Computed values

With r²SCAN+rVV10, we obtain for cubic ZrN(100) on a cubic Tl2PtCl6(100) substrate a shortest distance across of 2.68 Å and an interface dipole of -2.88 eV.

With r²SCAN+rVV10, we obtain for Nb$_2$Se$_3$ (10-1) on a NaErS$_2$ (0001) substrate a shortest distance across of 2.78 Å and an interface dipole of 1.52 eV.